Ti4InN [P2_1/m], In-site Cd (CdIn), site fraction 1/4 by DFT-HSE06 -> density of states within about 0.4 eV of the Fermi level 0.547 states/eV per atom
Sr2Rh3Sn [R-3m] by DFT-r2SCAN -> density of states within about 0.4 eV of the Fermi level 0.575 states/eV per atom
CaSc2Zn9 [C2/m], Zn-site Al (AlZn) (site 2 of 3), site fraction 1/27 by LDA (VWN) -> density of states within about 0.4 eV of the Fermi level 0.602 states/eV per atom
Mg6In2Ga [P-62m], neutral C interstitial defect (C_{i}), 27 atoms per supercell by DFT-HSE06 (remark: doubtful) -> density of states within about 0.4 eV of the Fermi level 0.301 states/eV per atom
Ag2Cu [P-3m1], neutral Ag-on-Cu antisite (AgCu) (12-fold site), 36 atoms per supercell by DFT-r2SCAN -> density of states within about 0.4 eV of the Fermi level 0.267 states/eV per atom
Sc2CuGa2 [P4/mbm], neutral Sc-on-Ga antisite (ScGa), 30 atoms per supercell by DFT-HSE06 -> density of states within about 0.4 eV of the Fermi level 0.450 states/eV per atom
Hf4Cr2CN5 [P-3m1], neutral C monovacancy (VC), 48 atoms per supercell by DFT-r2SCAN -> density of states within about 0.4 eV of the Fermi level 0.271 states/eV per atom, spin polarisation near the Fermi level 5.67 %, net spin moment of the cell 22.35 μB, largest spin moment on one atom 2.621 μB
V3Cr2Al2 [R-3m], neutral Al-on-Cr antisite (Al_{Cr}), 28 atoms per supercell by DFT-r2SCAN (remark: doubtful) -> density of states within about 0.4 eV of the Fermi level 0.642 states/eV per atom, spin polarisation near the Fermi level 18.77 %, net spin moment of the cell 3.069 μB, largest spin moment on one atom 2.188 μB
SrLaAuIn [F-43m], La-site Lu (LuLa), site fraction 1/8 by DFT-HSE06 -> density of states within about 0.4 eV of the Fermi level 0.558 states/eV per atom
ordered Hf0.5Zr0.5Cu3 [Pmm2], Cu-site Au (AuCu) (site 3 of 4), site fraction 1/24 by HSEsol -> density of states within about 0.4 eV of the Fermi level 0.380 states/eV per atom
ZrTa2SiC4 [P3m1], Zr-site Y (YZr), site fraction 1/4 by HISS -> density of states within about 0.4 eV of the Fermi level 0.289 states/eV per atom
TaNb2AlB8 [P6/mmm], B-site C (CB) (site 2 of 2), site fraction 1/32 by DFT-HSE06 -> density of states within about 0.4 eV of the Fermi level 0.225 states/eV per atom